First-principles data

crystal; system; theory; remark; result
(2×1)-reconstructed Si(100) surface with each dimer atom capped by a single H; etch step (*Si)2(*SiH)Si(OCH3) + H2O(g) → (*Si)2Si(OCH3)(OH) + *SiH2 (H2O breaking the Si-Si dimer bond), in-plane cell area of 1.18 nm²; rev-vdW-DF2//r2SCAN+rVV10; r2SCAN+rVV10 missed its lab check on barriers; "activation barrier (from the adsorbed state) 1.32 eV; transition-state energy (relative to the separated reactants) 0.99 eV; reverse barrier 1.90 eV"
amorphous Si3N4 with 4.3 NH2 and 4.3 NH per nm²; "reaction C6H5S* + H2 → PhSH + H* at a full inhibitor layer of benzenethiol (bound by PhSH + NH2* → C6H5S* + NH3; 3.4 per nm²), 1.16 nm² cell"; rev-vdW-DF2//r2SCAN+rVV10; "r2SCAN+rVV10 missed its lab check on layers' densities and losses; its edge-sharing tetrahedra may be unusually reactive; one patch of a glass that a learned potential made; the slab has a lower form"; "activation barrier (from the adsorbed state) 2.14 eV; transition-state energy (relative to the separated reactants) 2.07 eV; reaction energy (from the separated reactants to the adsorbed products) 0.28 eV; reaction energy (from the separated reactants to the separated products) 0.97 eV; desorption energy of the gaseous product 0.69 eV"
SiOCH model surface of methylated a-SiO2 (2.8 Si-CH3/nm², 1.4 OH/nm²); reaction OH* + PhPO3H2 → C6H6O3P* + H2O (PhPO3H2 = phenylphosphonic acid), supercell area of 1.45 nm²; HSE06-D3(BJ)//r2SCAN+rVV10; "r2SCAN+rVV10 missed its lab check on barriers; one patch of a glass that a learned potential made; the slab may have a lower form"; "activation barrier (from the adsorbed state) 2.03 eV; transition-state energy (relative to the separated reactants) 0.49 eV"
bare Mo(110); "reaction Mo(NtBu)2(NMe2)2 → C12H29MoN4* + H* (by C-H scission; Mo(NtBu)2(NMe2)2 = bis(tert-butylimido)bis(dimethylamido)molybdenum), 1.54 nm² cell"; rev-vdW-DF2//r2SCAN+rVV10; "r2SCAN+rVV10 missed its lab check on barriers; a lower path may exist"; "activation barrier (from the adsorbed state) 0.74 eV; transition-state energy (relative to the separated reactants) -3.92 eV"
clean Si(001)-2x1, Ge top layer; reaction SiH3CH3(g) → SiH2CH3* + H* (dissociative adsorption) at the two atoms of one dimer (bare Ge and bare Ge), surface supercell of 2.36 nm²; RPBE//r2SCAN+rVV10; r2SCAN+rVV10 missed its lab check on barriers; "activation barrier (from the adsorbed state) 0.61 eV; transition-state energy (relative to the separated reactants) 0.76 eV; reverse barrier 1.62 eV; overall barrier (largest rise from any state to a later one) 0.76 eV"
amorphous HfO2 with 6.7 OH per nm²; reaction OH* + EtOH → OEt* + H2O (EtOH = ethanol), 1.19 nm² cell; optB88-vdW//r2SCAN+rVV10; "r2SCAN+rVV10 missed its lab check on barriers; one patch of a glass that a learned potential made"; "activation barrier (from the adsorbed state) 0.59 eV; transition-state energy (relative to the separated reactants) -0.61 eV"
α-phase Al2O3(0001) surface after hydroxylation, with an areal density of bridging OH of 15.3 nm⁻²; reaction O-H* + SiH3(NSi2H6) → O-SiH3* + disilazane (first ligand exchange), surface supercell of 1.37 nm²; ωB97M-V//r2SCAN+rVV10; r2SCAN+rVV10 missed its lab check on barriers; "activation barrier (from the adsorbed state) 1.02 eV; transition-state energy (relative to the separated reactants) 0.37 eV; reverse barrier (from the adsorbed products) 1.66 eV; overall barrier (largest rise from any state to a later one, desorption included) 1.02 eV"
β-ZrF4(100); ligand transfer F* + HCl → Cl* + HF, which hands Cl to a top Zr atom (originally bonded to 6 F), 1.54 nm² cell; r2SCAN+rVV10; "this method missed its lab check on barriers; a barrierless path may exist"; "activation barrier (from the adsorbed state) 0.57 eV; transition-state energy (relative to the separated reactants) -0.09 eV; reverse barrier (from the adsorbed products) 0.20 eV; overall barrier (largest rise from any state to a later one, desorption included) 0.92 eV"
otherwise H-passivated 4H-SiC(0001); reaction SiH2Cl2(g) → SiH2Cl* + Cl* (dissociative adsorption) at two neighbouring top atoms (bare Si and bare Si), surface supercell of 0.98 nm²; HSE06-D3(BJ)//r2SCAN+rVV10; "r2SCAN+rVV10 missed its lab check on barriers; a spin crossing wasn't calculated; its electronic state is in doubt"; "activation barrier (from the adsorbed state) 0.09 eV; transition-state energy (relative to the separated reactants) -0.36 eV; reverse barrier 3.12 eV; overall barrier (largest rise from any state to a later one) 0.09 eV"
bare NiSi(010), in the setting Pnma, whose b is the shortest axis; etch step CH3Cl(g) → CH3 (on 1 Si) + Cl (on 1 Si) (CH3Cl breaking its C-Cl bond), 1.13 nm² cell; rev-vdW-DF2//r2SCAN+rVV10; "not checked against measurements; a structure isn't fully relaxed; the surface is metastable, as it has a lower form"; "activation barrier (from the adsorbed state) 0.72 eV; transition-state energy (relative to the separated reactants) 0.26 eV; reverse barrier 2.94 eV; overall barrier (largest rise from any state to a later one) 0.72 eV"
clean TiN(100); reaction HfCp(NMe2)3 → Hf(C5H5)(NMe2)2* + NMe2* (dissociative adsorption), surface supercell of 1.16 nm²; r2SCAN+rVV10; "this method missed its lab check on barriers; crowded by its periodic images; its electronic state is in doubt"; "activation barrier (from the adsorbed state) 0.88 eV; transition-state energy (relative to the separated reactants) -1.25 eV; reverse barrier 1.50 eV; overall barrier (largest rise from any state to a later one) 0.88 eV"
amorphous InGaZnO4 with 6.9 OH per nm²; "reaction O-Hf(NMe2)3* + H2O → O-Hf(NMe2)2(OH)* + HNMe2 (co-reactant's ligand exchange; following O-H* + Hf(NMe2)4 → O-Hf(NMe2)3* + HNMe2; the grafted Hf is bonded to one O and one OH of the surface), 1.16 nm² cell"; HSE06-D3(BJ)//r2SCAN+rVV10; "r2SCAN+rVV10 missed its lab check on barriers; a barrierless path may exist; a higher saddle may lie on the way; one patch of a glass that a learned potential made; other bonds change too; the saddle covers only a later part of the step"; "activation barrier (from the start of the path) 0.04 eV; transition-state energy (relative to the separated reactants) -0.91 eV; reverse barrier (from the adsorbed products) 0.76 eV; overall barrier (largest rise from any state to a later one, desorption included) 0.78 eV"